Computed values

When a Sc-on-Mg substitution adjacent to an Al-on-Mg substitution in cubic MgO in Fm-3m (charge +1, spin 1/2, about C2v symmetry, nucleus: Al with 6 O at 1.93 to 1.99 Å, part of the defect, 3.02 Å from the atom with the most spin) is calculated with HSE06 (remark: the isotropic part lacks core polarization), the principal ²⁷Al hyperfine value (smallest in size) is 65.4 MHz, the principal ²⁷Al hyperfine value (middle in size) is 66.1 MHz and the principal ²⁷Al hyperfine value (largest in size) is 67.5 MHz.

When Cd on Al's site in wurtzite AlN in P63mc (charge +1, spin 1, about C1 symmetry, nucleus: Al with 4 N at 1.87 to 1.91 Å, 1.91 Å from the atom with the most spin) is calculated with HSE06 (remark: the isotropic part lacks core polarization), the principal ²⁷Al hyperfine value (smallest in size) is -10.3 MHz, the principal ²⁷Al hyperfine value (middle in size) is -11.6 MHz and the principal ²⁷Al hyperfine value (largest in size) is -11.8 MHz.

We ran HSE06 on an O vacancy adjacent to a La-on-Al substitution in corundum (Al2O3) (charge +1, spin 1/2, about C1 symmetry, nucleus: Al with 5 O at 1.74 to 1.98 Å, 3.86 Å from the atom with the most spin) (remark: the isotropic part lacks core polarization) and found that its principal ²⁷Al hyperfine value (smallest in size) is 20.4 MHz, its principal ²⁷Al hyperfine value (middle in size) is 20.6 MHz and its principal ²⁷Al hyperfine value (largest in size) is 32.3 MHz.

We ran HSE06 on S at a substitutional site adjacent to Al at a substitutional site in cubic C in Fd-3m (charge 0, spin 1/2, about Cs symmetry, nucleus: Al with 6 C at 1.74 to 2.33 Å and 1 S at 2.01 Å, part of the defect, 2.01 Å from the atom with the most spin) (remark: the isotropic part lacks core polarization) and found that its principal ²⁷Al hyperfine value (smallest in size) is 2.14 MHz, its principal ²⁷Al hyperfine value (middle in size) is 3.04 MHz and its principal ²⁷Al hyperfine value (largest in size) is 3.60 MHz.

When an interstitial H atom adjacent to an Al-on-Ti substitution in anatase TiO2 in I4_1/amd (charge +1, spin 1/2, about Cs symmetry, nucleus: Al with 6 O at 1.84 to 1.98 Å, part of the defect, 1.92 Å from the atom with the most spin) is calculated with HSE06 (remark: a lower, rearranged state exists; the isotropic part lacks core polarization), the principal ²⁷Al hyperfine value (smallest in size) is -17.6 MHz, the principal ²⁷Al hyperfine value (middle in size) is -21.0 MHz and the principal ²⁷Al hyperfine value (largest in size) is -21.1 MHz.